Simulation summary

rev-vdW-DF2 run on CH3 adsorbed on Al/Co-terminated CoAl(110) precovered with 7.7 CH3 per nm², 0.91 nm² cell (remark: the program warned about an electronic state) finished: d(C_ads–Co_surf), shortest = 2.08 Å, d(C_ads–Al_surf), shortest = 2.45 Å, largest C-H bond length inside the adsorbate = 1.11 Å
HSE06 on r2SCAN geometries run on amorphous GaZnO_x (Ga/Zn = 5/1), O atom (bonded to 3 Ga at 1.81 to 2.03 Å), no defects, quench #4 (remark: such values missed their lab check; a learned potential made the glass) finished: ¹⁷O quadrupole coupling C_Q (eQV_zz/h) = 5.41 MHz
r2SCAN ΔSCF run on cubic Y₂O₃, Ge_Y–Ge_Y, charge 0, on the Y site with 6 O at 2.25 to 2.33 Å and the Y site with 6 O at 2.28 Å, atom: Ge with 4 O at 1.77 to 1.82 Å, part of the defect (remark: such values missed their lab check) finished: Ge 2p BE shift referenced to the germanium-on-yttrium defect with charge +1 = -0.41 eV, initial-state component of the Ge 2p XPS chemical shift, referenced to germanium substituting for yttrium in the +1 charge state = -0.43 eV, final-state contribution to the Ge 2p core-level shift relative to Ge on the Y site in charge state +1 = 0.02 eV
LAK with a full core hole on r2SCAN geometries run on amorphous InGaO_x (In/Ga = 1/2), O atom (neighbours Ga at 1.88 Å (which has 4 O), Ga at 1.93 Å (4 O), In at 2.12 Å (6 O); 2.1 Å from the defect) at an O vacancy (charge +2; the missing O was bonded to 3 In and 1 Ga; nearest metals Ga at 2.3 Å, In at 2.3 Å, In at 2.4 Å, In at 2.7 Å and Ga at 2.9 Å), 1 eV broadening, energies calibrated against the measured ZnO peak (remark: not checked against measurements; a learned potential made the glass) finished: oxygen K-edge photoabsorption cross section at peak 1 of 2 = 1.22 Mb, O K-edge absorption cross section at the 2nd of 2 peaks = 0.79 Mb
rev-vdW-DF2 run on (CH₃)₂NNH₂ adsorbed on Ru(0001) with an Cl precoverage of 5.9 nm⁻², 1.02 nm² surface supercell finished: net Bader charge of the adsorbate = 0.17 e, ΔΦ_ads = -0.82 eV, largest harmonic frequency of the adsorbed species = 3279 cm^-1
HSE06 hybrid DFT run on diamond-cubic Ge in Fd-3m, Au on Ge's site, in its lowest form at each charge (remark: the spin is unsure) finished: change in defect formation energy at -1.5% volumetric strain under hydrostatic deformation, charge state 0 = 33 meV, change in defect formation energy at +1.5% volumetric strain under hydrostatic deformation, charge state 0 = -33 meV, formation energy at -1% strain under [110] uniaxial stress relative to the unstrained crystal, charge state 0, energetically most favourable orientation = 11 meV, formation energy at +1% strain under [110] uniaxial stress relative to the unstrained crystal, charge state 0, energetically most favourable orientation = -16 meV
r2SCAN meta-GGA run on amorphous GaZnO_x (Ga/Zn = 1/1), O atom (bonded to 1 Ga and 2 Zn; 3.25 Å from the defect) at an O vacancy (charge +2; the missing O was bonded to 3 Ga; nearest metals Ga at 1.8 Å, Ga at 1.8 Å, Ga at 2.3 Å, Zn at 3.3 Å and Zn at 3.4 Å) (remark: such values missed their lab check; a learned potential made the glass; includes a lasting rearrangement of the glass) finished: ¹⁷O quadrupole coupling C_Q (eQV_zz/h) = 5.41 MHz, EFG asymmetry parameter η = 0.31
HSE06 ΔSCF on r2SCAN+rVV10 geometries run on am-Al₂O₃ with a surface F concentration of 7.2 at./nm², surface Al atom (bonded to F and 4 O, and to F of the adsorbate; 1.9 Å below the adsorbate-free surface's top heavy atom) beside intact adsorbed hexafluorobutadiene, surface concentration Γ = 0.90 nm⁻² (remark: its lab check passed, but had no case like this; one small patch, and a learned potential made the glass; the surface is metastable, as it has a lower form; its calibration, in a metal, may not carry over) finished: binding energy Eb of the aluminum 2p3/2 level with respect to the vacuum level of the surface without adsorbates (calibrated to one measured line) = 82.07 eV
optB88-vdW on rev-vdW-DF2 geometries run on uncoated rutile-phase TiO₂(110), ordered monolayer of the alcohol C18H38O (R-OH → RO* + H*, R = octadecyl, H* on a surface anion), Γ = 2.61 molecules nm⁻², 1/cell (remark: this kind of calculation missed its lab check; sensitive to the slab's thickness; such changes were mostly too negative) finished: work function change upon coating (vacuum level shift, no band bending) = -1.30 eV
LAK on r2SCAN geometries run on a-In–Ga–Zn–O with cation ratio In:Ga:Zn = 5:1:3, O atom (bonded to 1 In, 1 Ga and 2 Zn; 3.12 Å from the defect) at interstitial H (charge -1; as H on metal; nearest metals In at 2.0 Å, In at 2.0 Å, Zn at 2.6 Å, Zn at 3.0 Å and Ga at 3.2 Å) (remark: such values missed their lab check; a learned potential made the glass; usually not the lowest form at this charge) finished: ¹⁷O quadrupole coupling C_Q (eQV_zz/h) = -2.44 MHz
ωB97M-V//PBE0-D3(BJ) run on gas-phase reaction Pt(CO)3(NH3) → Pt(CO)2(NH3) + CO (remark: not checked against measurements) finished: ΔG (298 K, 1 bar) = 12 kJ mol⁻¹, ΔG (500 K, 1 bar) = -20 kJ mol⁻¹
PBEsol on HSE06 geometries run on m-ZrO₂, Nb_Zr–Sr_Zr, charge 0, spin 1/2, about C1 symmetry, nucleus: O with 2 Zr at 2.04 to 2.10 Å, 1 O at 2.09 Å and 1 Sr at 2.38 Å, with the most spin (remark: this charge is never the stable one) finished: ¹⁷O A_iso = -37.6 MHz, ¹⁷O anisotropic HFCC A_aniso (A∥ = A_iso + 2A_aniso) = -73.9 MHz, oxygen-17 quadrupole coupling constant (QCC) = -6.97 MHz, Voronoi spin population of the atom = 0.470 electrons
DD-r2SCAN + one-dimensional multiphonon theory with HSE06 coupling run on ZB GaAs, As_Ga–Hᵢ, overall spin moment 1 μB when the defect charge is 0, 0 μB when it is -1 (remark: one charge is never the lowest (negative U); such values missed their lab check badly, and real capture can be far faster) finished: σn (direct multiphonon, 300 K, q = 0) = 2.8e-15 cm²
r2SCAN on HSE06 geometries run on α-quartz SiO₂ in P3₂21, no. 154, N_O–Naᵢ, charge +1, spin 1/2, about C1 symmetry, nucleus: Si with 3 O at 1.60 to 1.61 Å and 1 N at 1.73 Å, 1.73 Å from the atom with the most spin (remark: the isotropic part lacks core polarization) finished: Fermi-contact hyperfine coupling a for silicon-29 = 38.2 MHz, silicon-29 dipolar hyperfine coupling constant (A∥ − A_iso)/2 = -0.66 MHz
r2SCAN+rVV10 run on amorphous TiSi2O6, reaction Ti-O + NH3 → Ti-NH2 + H-O of one molecule with one Ti-O bond, at one 1.82 Å bond picked for a low transition state, with the attacked Ti bonded to 4 O, and the leaving O to 2 Ti at an angle of 131° to the bond (remark: a learned potential made the glass) finished: ZPE correction to the energy of the unreacted molecule next to the bond (relative to the free gas and bare glass) = 0.14 eV
r2SCAN meta-GGA run on a-In–Ga–Zn–O with cation ratio In:Ga:Zn = 2:1:2, Ga atom (bonded to 4 O and 1 H; to 4 O without the defect; 2.03 Å from the defect) at interstitial H (charge -1; as H on metal; nearest metals Zn at 1.7 Å, Ga at 2.0 Å, Zn at 2.0 Å, Ga at 3.1 Å and Zn at 3.2 Å) (remark: not checked against measurements; a learned potential made the glass; usually not the lowest form at this charge; without the cell's charged background, about 0.2 eV higher per unit of positive charge; with the core hole its sign may differ) finished: Ga 1s binding energy shift without final-state effects, relative to the Ga average in the defect-free film = 0.06 eV, ΔEB(Ga 1s, initial state) with respect to the same site in the defect-free cell = 0.07 eV